Crystal & Space group & Case & Method & Remark & Result \\
\hline
BaHfO6SrZr & P2/m & at 2 GPa & DFT (r2SCAN) & - & hole mass (harmonic mean over directions) 1.269 m_e \\
Al5As2PSb2 & Cm & +2.4% strain applied along the [001] axis & DFT (PBE) & doubtful & hole mass (harmonic mean over directions) 0.339 m_e \\
ordered Sc0.8In0.2N & R-3m & - & DFT (PBE) & - & hole mass (harmonic mean over directions) 0.397 m_e \\
LuScSi2O7 & C2 & +1.6% biaxial strain in the (010) plane, other dimensions held & DFT (PBE) & doubtful & hole mass (harmonic mean over directions) 2.246 m_e \\
ordered ZnSe0.5Te0.5 & P3m1 & - & DFT (PBE) & - & hole mass (harmonic mean over directions) 0.196 m_e; shear modulus (Hill average) 23.42 GPa; Young's modulus (Hill average) 60.42 GPa; elastic constant C11 80.93 GPa; elastic constant C12 34.83 GPa \\
ordered MoS1.5Se0.5 & C2/m & biaxial ε∥ = -0.8%, (100) plane & GFN1-xTB (tight binding) & - & hole mass (harmonic mean over directions) 1.374 m_e \\
ordered Ti0.5Zr0.5O2 & Pmmn & in the unit cell of HfZrO4 & DFT (PBE) & - & hole mass (harmonic mean over directions) 1.672 m_e \\
Ga6PAs5 & Cm & - & DFT (PBEsol) & - & hole mass (harmonic mean over directions) 0.093 m_e \\